compound & space group & case & theory & remark & result \\
\hline
carbon (C) & Fd-3m & (As_C–B_C) defect complex, defect charge of 0 & r2SCAN & such values missed their lab check & C 1s ΔBE (initial state, defective minus perfect crystal, 3-atom average at 1.9 Å from the defect center) -1.17 eV; C 1s ΔBE (initial state, defective minus perfect crystal, 3-atom average at 2.2 Å from the defect center) -0.19 eV; C 1s ΔBE (initial state, defective minus perfect crystal, 5-atom average at 2.6 Å from the defect center) -0.06 eV; C 1s ΔBE (initial state, defective minus perfect crystal, 3-atom average at 3.1 Å from the defect center) -0.27 eV; C 1s ΔBE (initial state, defective minus perfect crystal, 3-atom average at 3.4 Å from the defect center) 0.29 eV \\
4H-SiC & P63mc & interstitial C next to interstitial N, 4H polytype, charge +1, on the Si site with 4 C at 1.89 to 1.90 Å and the C site with 4 Si at 1.88 to 1.90 Å & r2SCAN & such values missed their lab check & C 1s ΔBE (initial state, defective minus perfect crystal, 2-atom average at 3.5 Å from the defect center) 0.32 eV; C 1s ΔBE (initial state, defective minus perfect crystal, 2-atom average at 3.9 Å from the defect center) 0.55 eV \\